First-principles data

| formula | space group | case | method | remark | result |
|---|---|---|---|---|---|
| MnHfO3 | R-3 | - | B3PW91 | - | calculated smallest direct gap 5.322 eV; largest spin moment on one atom 4.570 μB |
| chalcopyrite CdGeP2 | I-42d | -1% isotropic strain within the (001) plane | PET-OMat-S (machine-learned potential) | - | lowest optical phonon at the zone centre (negative if imaginary) 60.15 cm⁻¹ |
| HfPtZn2 | F-43m | - | LDA | without LO-TO splitting | highest zone-center phonon 180 cm-1 |
| MoVC | I-42d | fixed TiVC cell | HSE | - | density of states within about 0.4 eV of the Fermi level 0.527 states/eV per atom |
| In4As3Sb | Pmm2 | - | LDA | - | formation energy -0.17 eV/atom |
| V2In2N | R-3m | - | r²SCAN | - | density 7.298 g/cm³; mean distance to the nearest neighbour 2.338 Å; mean distance from the V site to its 3 nearest neighbours 2.016 Å |
| H2Cd2O3 | P-3m1 | - | r2SCAN+D3(BJ) | - | formation energy -1.18 eV/atom |
| Cu2AuZn3 | P4/mmm | - | GGA-PBEsol | - | density 10.80 g/cm³; mean distance to the nearest neighbour 2.557 Å; lattice constant a 2.937 Å; lattice constant c 9.275 Å; mean distance from the Cu site to its 12 nearest neighbours 2.655 Å |
| CuPSe | Pnma | - | LDA | - | density of states within about 0.4 eV of the Fermi level 0.221 states/eV per atom |
| RbNaHgF6 | P312 | - | r2SCAN+SOC | - | volume 19.3 Å³/atom |
| Na2SiP2 | Ibam | - | r²SCAN | - | formation energy -0.52 eV/atom |
| chalcopyrite ZnGeP2 | I-42d | +3.6% biaxial strain in the (001) plane | GGA-PBEsol | - | energy relative to the unstrained cell 18.58 meV/atom; mean in-plane stress, positive in tension 4.207 GPa |
| AgSbSn | I4mm | - | HSE | doubtful: it relaxed to a cell whose proportions differ from the given one's by over 8%; without LO-TO splitting | highest zone-center phonon 107 cm-1 |
| La2AuCuGe2 | P-6m2 | - | HSE | - | calculated band gap 0.00 eV |
| WMoRhAl9 | P312 | - | GGA-PBEsol | - | bulk modulus 144 GPa |
| Lu2YAlO6 | R-3 | - | PET-OMAD-S (machine-learned potential) | - | elastic constant C44 57.40 GPa; Poisson's ratio (Hill average) 0.286; longitudinal speed of sound in a polycrystal 5.452 km/s; transverse speed of sound in a polycrystal 2.985 km/s; elastic Debye temperature 427.7 K |